First-principles data

| formula | space group | method | result |
|---|---|---|---|
| orthorhombic VFeCu | Cmcm, #63 | r²SCAN | interband part of Im ε(ω) at a photon energy of 0.5 eV 51; interband part of Im ε(ω) at a photon energy of 0.75 eV 44; interband part of Im ε(ω) at a photon energy of 1 eV 33; interband part of Im ε(ω) at a photon energy of 1.25 eV 30; interband part of Im ε(ω) at a photon energy of 1.5 eV 26; interband part of Im ε(ω) at a photon energy of 2 eV 20 |
| tetragonal Ti2FeGa | P4/mmm, #123 | r²SCAN | interband part of Im ε(ω) at a photon energy of 3 eV 21; interband part of Im ε(ω) at a photon energy of 5 eV 9.9 |
| TiV5Mn4 | P4/mmm | r²SCAN | interband part of Im ε(ω) at a photon energy of 3 eV 25; interband part of Im ε(ω) at a photon energy of 5 eV 8.7 |
| tetragonal Ag3TiS4 | I-42m, #121 | r²SCAN | interband part of Im ε(ω) at a photon energy of 0.5 eV 11; interband part of Im ε(ω) at a photon energy of 0.75 eV 7.4; interband part of Im ε(ω) at a photon energy of 1 eV 9.2; interband part of Im ε(ω) at a photon energy of 1.25 eV 3.1; interband part of Im ε(ω) at a photon energy of 1.5 eV 1.4; interband part of Im ε(ω) at a photon energy of 2 eV 1.6 |
| tetragonal Zr5Zn4In | P4/mmm, #123 | r²SCAN | interband part of Im ε(ω) at a photon energy of 0.5 eV 48; interband part of Im ε(ω) at a photon energy of 0.75 eV 37; interband part of Im ε(ω) at a photon energy of 1 eV 34; interband part of Im ε(ω) at a photon energy of 1.25 eV 26; interband part of Im ε(ω) at a photon energy of 1.5 eV 26; interband part of Im ε(ω) at a photon energy of 2 eV 25 |
| monoclinic Sc3Se2S2 | C2/m, #12 | r²SCAN | interband part of Im ε(ω) at a photon energy of 0.5 eV 8.4; interband part of Im ε(ω) at a photon energy of 0.75 eV 5.7; interband part of Im ε(ω) at a photon energy of 1 eV 2.5; interband part of Im ε(ω) at a photon energy of 1.25 eV 1.3; interband part of Im ε(ω) at a photon energy of 1.5 eV 1.0; interband part of Im ε(ω) at a photon energy of 2 eV 0.63 |
| orthorhombic La7Ru2Ag2 | Cmmm, #65 | r²SCAN | interband part of Im ε(ω) at a photon energy of 0.5 eV 70; interband part of Im ε(ω) at a photon energy of 0.75 eV 44; interband part of Im ε(ω) at a photon energy of 1 eV 33; interband part of Im ε(ω) at a photon energy of 1.25 eV 23; interband part of Im ε(ω) at a photon energy of 1.5 eV 18; interband part of Im ε(ω) at a photon energy of 2 eV 18 |
| Zr3Ir2PdAl3 | P-62m | r²SCAN | interband part of Im ε(ω) at a photon energy of 0.5 eV 46; interband part of Im ε(ω) at a photon energy of 0.75 eV 21; interband part of Im ε(ω) at a photon energy of 1 eV 24; interband part of Im ε(ω) at a photon energy of 1.25 eV 29; interband part of Im ε(ω) at a photon energy of 1.5 eV 29; interband part of Im ε(ω) at a photon energy of 2 eV 26 |
| orthorhombic TaCoPd | Cmcm, #63 | r²SCAN | interband part of Im ε(ω) at a photon energy of 0.5 eV 30; interband part of Im ε(ω) at a photon energy of 0.75 eV 33; interband part of Im ε(ω) at a photon energy of 1 eV 27; interband part of Im ε(ω) at a photon energy of 1.25 eV 22; interband part of Im ε(ω) at a photon energy of 1.5 eV 24; interband part of Im ε(ω) at a photon energy of 2 eV 27 |
| Ca2YZn2 | P4/mbm | r²SCAN | interband part of Im ε(ω) at a photon energy of 3 eV 4.0; interband part of Im ε(ω) at a photon energy of 5 eV 3.8 |
| orthorhombic Y5PtAu2 | Pbam, #55 | r²SCAN | interband part of Im ε(ω) at a photon energy of 3 eV 7.2; interband part of Im ε(ω) at a photon energy of 5 eV 8.2 |
| rhombohedral Ta2VC2 | R-3m, #166 | r²SCAN | interband part of Im ε(ω) at a photon energy of 0.5 eV 45; interband part of Im ε(ω) at a photon energy of 0.75 eV 41; interband part of Im ε(ω) at a photon energy of 1 eV 28; interband part of Im ε(ω) at a photon energy of 1.25 eV 21; interband part of Im ε(ω) at a photon energy of 1.5 eV 24; interband part of Im ε(ω) at a photon energy of 2 eV 18 |
| orthorhombic VMo2 | Cmcm, #63 | r²SCAN | interband part of Im ε(ω) at a photon energy of 3 eV 22; interband part of Im ε(ω) at a photon energy of 5 eV 16 |
| tetragonal SrLaMg2 | P4/mmm, #123 | r²SCAN | interband part of Im ε(ω) at a photon energy of 3 eV 8.5; interband part of Im ε(ω) at a photon energy of 5 eV 3.1 |
| TiNiRhAu | Pmmm | r²SCAN | interband part of Im ε(ω) at a photon energy of 0.5 eV 10; interband part of Im ε(ω) at a photon energy of 0.75 eV 20; interband part of Im ε(ω) at a photon energy of 1 eV 34; interband part of Im ε(ω) at a photon energy of 1.25 eV 38; interband part of Im ε(ω) at a photon energy of 1.5 eV 46; interband part of Im ε(ω) at a photon energy of 2 eV 51 |
| hexagonal SrCa2Ga6 | P6/mmm, #191 | r²SCAN | interband part of Im ε(ω) at a photon energy of 3 eV 14; interband part of Im ε(ω) at a photon energy of 5 eV 6.6 |
| rhombohedral AgBi2PtO6 | R3, #146 | r²SCAN | interband part of Im ε(ω) at a photon energy of 3 eV 4.3; interband part of Im ε(ω) at a photon energy of 5 eV 5.8 |
| Ti4CuAlN2 | P-6m2 | r²SCAN | interband part of Im ε(ω) at a photon energy of 3 eV 14; interband part of Im ε(ω) at a photon energy of 5 eV 12 |
| tetragonal Pd2AuIn2 | P4/mbm, #127 | r²SCAN | interband part of Im ε(ω) at a photon energy of 0.5 eV 75; interband part of Im ε(ω) at a photon energy of 0.75 eV 37; interband part of Im ε(ω) at a photon energy of 1 eV 19; interband part of Im ε(ω) at a photon energy of 1.25 eV 12; interband part of Im ε(ω) at a photon energy of 1.5 eV 12; interband part of Im ε(ω) at a photon energy of 2 eV 17 |
| Pd5PtZn4 | P4/mmm | r²SCAN | interband part of Im ε(ω) at a photon energy of 0.5 eV 71; interband part of Im ε(ω) at a photon energy of 0.75 eV 46; interband part of Im ε(ω) at a photon energy of 1 eV 32; interband part of Im ε(ω) at a photon energy of 1.25 eV 19; interband part of Im ε(ω) at a photon energy of 1.5 eV 15; interband part of Im ε(ω) at a photon energy of 2 eV 14 |
| YScMgRu | P4mm | r²SCAN | interband part of Im ε(ω) at a photon energy of 0.5 eV 79; interband part of Im ε(ω) at a photon energy of 0.75 eV 27; interband part of Im ε(ω) at a photon energy of 1 eV 30; interband part of Im ε(ω) at a photon energy of 1.25 eV 26; interband part of Im ε(ω) at a photon energy of 1.5 eV 21; interband part of Im ε(ω) at a photon energy of 2 eV 21 |
| orthorhombic Y3Mg2Rh3Zn | Amm2, #38 | r²SCAN | interband part of Im ε(ω) at a photon energy of 0.5 eV 51; interband part of Im ε(ω) at a photon energy of 0.75 eV 46; interband part of Im ε(ω) at a photon energy of 1 eV 43; interband part of Im ε(ω) at a photon energy of 1.25 eV 41; interband part of Im ε(ω) at a photon energy of 1.5 eV 26; interband part of Im ε(ω) at a photon energy of 2 eV 18 |
| hexagonal Nd3Co13B2 | P6/mmm, #191 | r²SCAN | interband part of Im ε(ω) at a photon energy of 3 eV 14; interband part of Im ε(ω) at a photon energy of 5 eV 6.8 |
| orthorhombic Y2InPb3 | Cmmm, #65 | r²SCAN | interband part of Im ε(ω) at a photon energy of 3 eV 14; interband part of Im ε(ω) at a photon energy of 5 eV 7.0 |
| orthorhombic KCuZrTeS2 | Cmcm, #63 | r²SCAN+rVV10 | interband part of Im ε(ω) at a photon energy of 3 eV 5.2; interband part of Im ε(ω) at a photon energy of 5 eV 5.3 |
| Cu2Zn3 | P-3m1 | r²SCAN | interband part of Im ε(ω) at a photon energy of 0.5 eV 58; interband part of Im ε(ω) at a photon energy of 0.75 eV 18; interband part of Im ε(ω) at a photon energy of 1 eV 6.3; interband part of Im ε(ω) at a photon energy of 1.25 eV 3.6; interband part of Im ε(ω) at a photon energy of 1.5 eV 18; interband part of Im ε(ω) at a photon energy of 2 eV 8.4 |
| YPd3Al9 | R32 | r²SCAN | interband part of Im ε(ω) at a photon energy of 3 eV 21; interband part of Im ε(ω) at a photon energy of 5 eV 6.2 |
| monoclinic Pd3Ag2Au4 | C2/m, #12 | r²SCAN | interband part of Im ε(ω) at a photon energy of 3 eV 10; interband part of Im ε(ω) at a photon energy of 5 eV 4.7 |
| monoclinic Ca2IrSi2 | C2/m, #12 | r²SCAN | interband part of Im ε(ω) at a photon energy of 0.5 eV 25; interband part of Im ε(ω) at a photon energy of 0.75 eV 21; interband part of Im ε(ω) at a photon energy of 1 eV 15; interband part of Im ε(ω) at a photon energy of 1.25 eV 13; interband part of Im ε(ω) at a photon energy of 1.5 eV 12; interband part of Im ε(ω) at a photon energy of 2 eV 14 |
| Sr2RhCu3As4 | P-4m2 | r²SCAN | interband part of Im ε(ω) at a photon energy of 3 eV 8.5; interband part of Im ε(ω) at a photon energy of 5 eV 8.0 |
| NbMnCo4 | F-43m | r²SCAN | interband part of Im ε(ω) at a photon energy of 3 eV 22; interband part of Im ε(ω) at a photon energy of 5 eV 9.2 |
| YAu3Al | P21/m | r²SCAN | interband part of Im ε(ω) at a photon energy of 0.5 eV 83; interband part of Im ε(ω) at a photon energy of 0.75 eV 52; interband part of Im ε(ω) at a photon energy of 1 eV 44; interband part of Im ε(ω) at a photon energy of 1.25 eV 36; interband part of Im ε(ω) at a photon energy of 1.5 eV 28; interband part of Im ε(ω) at a photon energy of 2 eV 19 |